Calculated properties

With GGA-PBEsol, we obtain for NZr (P63/mmc) a formation energy of -1.9 eV per atom. In the lab, NZr (rock-salt, Fm-3m) shows a formation enthalpy of -88 kcal/mol (298 K).
With optB88-vdW, we obtain for a nanosheet of PtSe2Te2Ti (Pm) (1 layer) (remark: doubtful: it includes the strain energy of another functional's geometry) a formation energy of -0.5 eV per atom.
With GGA-PBE, we obtain for ordered Sc0.125In0.125Ga0.25Al0.5N (I4mm) (remark: doubtful: the gap is so narrow that the bands may be inverted) an electron effective mass of 0.32 electron masses.
With WC, we obtain for PtSi2Ti(010) (P21/m) (3.7 Å film) a density of states within about 0.2 eV of the Fermi level of 0.609 states/eV per atom.